When the post-reaction complex for the gas-phase ligand metathesis Ta(CH₃)₃Cl₂ + AlCl₃ → Ta(CH₃)₂Cl₃ + Al(CH₃)Cl₂ (multiplicity: singlet) is calculated with ωB97X-D3(BJ), the Ta–C distance (bond broken in the reaction) is 4.69 Å, the Mayer bond order of the Ta–C bond broken in the reaction is 0.00, the Al–Cl distance (bond broken in the reaction) is 4.41 Å, the Mayer bond order of the Al–Cl bond broken in the reaction is 0.00, the Ta–Cl distance (bond formed in the reaction) is 2.29 Å and the Mayer bond order of the Ta–Cl bond formed in the reaction is 1.24. When the initial complex formed between Ta(CH₃)₃Cl₂ and SiCl₂ in the gas phase en route to the insertion product Ta(SiCl₂CH₃)(CH₃)₂Cl₂ (multiplicity: singlet) is calculated with ωB97X-D3(BJ), the Ta–C distance (bond broken in the reaction) is 2.15 Å, the Mayer bond order of the Ta–C bond broken in the reaction is 1.14, the Ta–Si distance (bond formed in the reaction) is 3.68 Å, the Mayer bond order of the Ta–Si bond formed in the reaction is 0.02, the Si–C distance (bond formed in the reaction) is 3.61 Å and the Mayer bond order of the Si–C bond formed in the reaction is 0.00.